First-principles data

formula	space group	case	functional	result
Cd₄MnPd₅	P4/mmm	ferromagnetic configuration	DFT-PBEsol	cell length a 2.997 Å; lattice parameter c 17.88 Å; density 10.73 g cm⁻³; mean nearest-neighbour (NN) spacing 2.752 Å
Zr₂WSi₂	P4/mbm	ε_biax = +0.8% in the (001) plane	DFT-r2SCAN	cell length a 6.751 Å; lattice parameter c 3.770 Å; density 8.165 g cm⁻³; mean nearest-neighbour (NN) spacing 2.574 Å; smallest first-neighbour distance of silicon 2.439 Å; longest Si bond length in the first coordination shell 2.797 Å